DFT results

Task: estimate the MACE-MPA-0 (machine-learned potential) result for GeHf2N4 (space group P21/m) (remark: without LO-TO splitting).
Answer: top zone-centre optical mode 674 1/cm

Task: estimate the r2SCAN+rVV10 result for HfVN2 (space group P4/mmm) (spins ferromagnetic) (remark: doubtful).
Answer: total magnetic moment per atom 0.51 μ_B/atom

Task: estimate the DFT-r2SCAN result for Sn2Pb3S5 (space group C2/m) (+1.12% shear strain between [100] and [010]).
Answer: strain energy -4.666 meV/atom and shearing stress 0.196 GPa

Q: What does DFT-r2SCAN give for VTa3O10 (space group Amm2) (-0.8% biaxial strain in the (001) plane)?
A: The length of lattice vector a is 6.942 angstrom, the lattice parameter b is 6.970 angstrom, the cell length c is 9.299 angstrom, the density is 5.564 g/cm³, the average nearest-neighbor distance is 1.812 angstrom and the shortest bond length from Ta to its first coordination sphere is 1.844 angstrom.

Q: What does DFT-PBEsol give for RuTaBa2O6 (space group P4/mmm)?
A: The total magnetic moment per atom is 0.07 μ_B/atom.

Task: estimate the DFT-PBEsol result for Ti2TaHfO8 (space group Pmmm).
Answer: electronic density of states near the Fermi level (within about 0.4 eV) 0.433 states/eV per atom, degree of spin polarisation around EF 24.91 % and maximum local spin moment 0.340 μ_B

Q: What does DFT-PBE give for infinite-layer CoCaO2 (space group P4/mmm)?
A: The density of states at the Fermi level is 0.764 states/eV per atom, the average electron speed at the Fermi level is 2.807 10⁵ m/s, the degree of spin polarisation around EF is -76.17 % and the maximum local spin moment is 1.799 μ_B.

Task: estimate the DFT (LDA) result for ScLiO2 (space group P-6m2).
Answer: volume 10.8 Å3/atom

Q: What does HSE06@PBE give for a nanosheet of InCl3 (on the lattice of InBr3)?
A: The calculated Eg is 4.81 eV.

Task: estimate the DFT-r2SCAN result for ordered Sc0.6Ga0.2Al0.2N (space group I4mm) (-0.75% biaxial strain in the (001) plane).
Answer: volume 10.5 Å3/atom

Task: estimate the r2SCAN+rVV10 result for SnVS2Se2 (space group P3m1) (+1.6% biaxial strain in the (0001) plane).
Answer: total magnetic moment per atom 0.17 μ_B/atom

Q: What does PBE+D3(BJ) give for ReMo2WS8 (space group Imm2)?
A: The volume is 17.2 Å3/atom.